Simulation summary

Calculations on strontium substituting for rubidium in Cs₃RbHg₂Sn₂ (Pm) (on 1 of 4 sublattice sites) with vdW-DF-C09 (remark: doubtful: it includes the strain energy of another functional's geometry) yield a substitution energy of -0.21 eV.
With r2SCAN, we obtain for In substituting for Mg in MgPt2Al (I4/mmm) (1 in 8) a lattice constant a of 4.105 Å, a lattice constant c of 7.091 Å, a mean distance from the doped site to its 12 nearest neighbours of 2.815 Å and a change in volume per atom of 1.185 %.
Calculations on the melilite-type Ba₂CuGe₂O₇ (100) surface (12.7-Å-thick slab) with HSE06 yield an ionization potential of 5.13 eV.
With HSE06, we obtain for MgHgZn₂S₄ (R3m) a lattice constant a of 3.959 Å, a lattice constant c of 39.01 Å, a density of 4.552 g/cm³, a mean distance to the nearest neighbour of 2.395 Å and a shortest distance between two atoms of 2.346 Å.
With HSE06, we obtain for the MgHf₂Pt₄Zn (101̄0) surface (R3̄m) (3.9-Å-thick slab) a density of states within about 0.2 eV of the Fermi level of 0.349 states/eV per atom.
Calculations on a neutral cadmium-site vacancy (site 1 of 3) in ordered Cd₀.₅Zn₀.₅O (P3m1) (relative to the pure elements, supercell of 36 atoms) with r2SCAN yield a defect formation energy of 5.11 eV.
With r2SCAN, we obtain for a neutral Ga vacancy in Ti5IrGa2 (I4/mmm) (32-atom cell) a mean outward shift of the defect site's first shell of neighbours of -0.041 Å and a largest shift of a host atom of 0.123 Å.
Calculations on the Co₂GaGe₂ (0001) surface (P3̄m1) (18.9-Å-thick slab) with HSE06 yield a density of states within about 0.2 eV of the Fermi level of 0.231 states/eV per atom.
Calculations on Ga4N3As (Pmn21) with r²SCAN+SOC (remark: doubtful) yield a density of states within about 0.4 eV of the Fermi level of 0.082 states/eV per atom.
With PBEsol, we obtain for a neutral Ir vacancy (site 3 of 4) in W2Ir9Pt (P4/mmm) (48-atom cell) a density of states within about 0.4 eV of the Fermi level of 0.713 states/eV per atom.
Calculations on the MoPt₈ (100) surface (I4/mmm) (8.3-Å-thick slab) with r2SCAN yield a mean distance to the nearest neighbour of 2.684 Å, a distance between the film's outermost nuclei of 6.882 Å and a shortest distance between two atoms of 2.655 Å.
With HSE06, we obtain for cobalt substituting for lead in α-lead dioxide (on 1 of 8 sublattice sites) (remark: doubtful: it includes the strain energy of another functional's geometry) a substitution energy of 0.99 eV.
Calculations on a neutral sulfur-site vacancy (next to 3 Hf) in a sheet of Hf₂TiS₄Se₂ (simulation box of 27 atoms) with r2SCAN yield a net spin moment of the cell of 2 μB and a largest spin moment on one atom of 0.612 μB.
Calculations on a neutral oxygen-site vacancy (next to 2 Fe) in Ba₃Fe₂PbO₉ (P3̄m1) (simulation box of 30 atoms) with r2SCAN yield a density of states within about 0.4 eV of the Fermi level of 0.082 states/eV per atom, a spin polarisation near the Fermi level of 60.53 %, a net spin moment of the cell of 18 μB and a largest spin moment on one atom of 3.600 μB.
Calculations on the neutral lithium interstitial in SrHfP₂ (R3m) (relative to the pure elements, supercell of 28 atoms) with PBEsol yield a defect formation energy of -0.52 eV.
With MVS, we obtain for lithium substituting for niobium in Nb₃Te (Pm3̄n) (4.17% Li-doped) a density of states within about 0.4 eV of the Fermi level of 0.519 states/eV per atom.